Simulation summary

Task: estimate the r2SCAN+rVV10 result for the reaction SiH4(g) → SiH3* + H* (dissociative adsorption; SiH3 goes to the Al atom and H to the N atom) at two top atoms that surface each other across a trough (bare Al and bare N) on clean AlN(10-10) (1.23 nm² cell).
Answer: R(Si-Al) in the transition-state geometry, new bond 2.84 angstrom, R(H-N) in the transition-state geometry, new bond 1.59 angstrom, TS bond length of the Si–H bond that is cleaved 1.71 angstrom and lower limit of the transition-state imaginary frequency 1023 cm⁻¹

Task: estimate the DFT-PBEsol result for polar Pca2₁ HfO₂ containing Be on 3.12% of cation sites together with compensating O-site vacancies on 1.56% of O sites (cell and ions relaxed to zero stress, single Hf₃₁BeO₆₃ SQS cell) (remark: not checked against measurements).
Answer: tr(ε∞)/3 5.05

Task: estimate the r2SCAN-D4/SMD//B3LYP-D4 with no outer waters result for the displacement of 2 H₂O from aqueous [La(H₂O)₉]³⁺ by one HO₂⁻ anion to form [La(HO₂)(H₂O)₇]²⁺ (ligand, in any protonation state: peroxide) (remark: the same calculation in ωB97M-V/SMD missed its lab check; the method's mean absolute error on like measurements is 8.8 log units).
Answer: binding constant expressed as log10 K at 25 °C 11.6

Task: estimate the ωB97M-V/SMD//B3LYP-D4 with 12 explicit outer waters result for aqueous-phase [VOF₃(H₂O)₂] (singlet state, octahedral geometry).
Answer: sum of IAO charges on the outer-shell water molecules 0.24 e

Q: What does scalar-relativistic r2SCAN give for the H + Br system (two neutral atoms in free space) (spin-polarized (unrestricted), lowest state found)?
A: The spin-squared expectation value ⟨S²⟩ at 0.25 Å is 0.00, the spin-squared expectation value ⟨S²⟩ at 0.3 Å is 0.00, the spin-squared expectation value ⟨S²⟩ at 0.35 Å is 0.00, the spin-squared expectation value ⟨S²⟩ at 0.4 Å is 0.00, the spin-squared expectation value ⟨S²⟩ at 0.45 Å is 0.00 and the spin-squared expectation value ⟨S²⟩ at 0.5 Å is 0.00.

Q: What does r2SCAN (VASP) give for Pd_Al at the (111) CTB in Al in Fm3̄m (referenced to the corresponding site in the bulk crystal) (remark: not checked against measurements)?
A: The site energy at 0.0 Å from the fault center (hexagonal stacking) is 0.008 eV, the relative energy of the site with local cubic stacking at a distance of 2.3 Å from the middle of the fault is 0.090 eV, the relative energy of the site with local cubic stacking at a distance of 4.6 Å from the middle of the fault is -0.019 eV and the relative energy of the site with local cubic stacking at a distance of 6.9 Å from the middle of the fault is 0.003 eV.

Q: What does optB86b-vdW on r2SCAN geometries give for Ti migration by the vacancy mechanism in Mo2N in I41/amd (on Mo's site, paired with a vacancy of Mo) (remark: not checked against measurements; the host's order may not be its lowest; the perfect host can distort, which makes this less sure; a lower path may be missing; activation energies built on it missed their lab check)?
A: The Em in the (001) plane is 2.57 eV, the upper bound on the barrier to 3D long-range migration, Em is 2.63 eV and the highest saddle-point energy for solute jumps, relative to the most stable solute–vacancy pair is 2.22 eV.

Q: What does transition-state theory on PBEsol give for a single Ir adatom at an A step (with a square microfacet), with Mn in every second site of its edge, of Ir(111) (remark: the same calculation in r2SCAN+rVV10 missed its lab check on barriers; the adatom is metastable, as it's lower once it enters or rearranges the surface; the added element's arrangement is assumed)?
A: The rate constant k(25 °C) per path for hops along the step's lower edge is 1.6e-12 s⁻¹, the rate constant k(100 °C) per path for hops along the step's lower edge is 1.4e-07 s⁻¹, the rate constant k(250 °C) per path for hops along the step's lower edge is 0.054 s⁻¹ and the rate constant k(400 °C) per path for hops along the step's lower edge is 69 s⁻¹.